First-principles data

HSE gives Na₄Se₃S [No. 156] a volume of 24.8 A^3/atom. GLLB-SC gives cubic dimagnesium silicide (+2% uniaxial strain along [111], other dimensions held) a computed smallest valence-to-conduction band gap at the same k-point of 2.432 eV. As measured, unstrained Mg2Si (Fm-3m) has a smallest direct gap of 2.17 eV. r²SCAN predicts that Pt3MgO6 [Cmmm] has a computed smallest valence-to-conduction band gap at the same k-point of 0.563 eV. r²SCAN predicts that CaMg₂Pt₃ [No. 123] has a lowest optical phonon frequency at Γ (imaginary shown as negative) of 62.75 cm-1.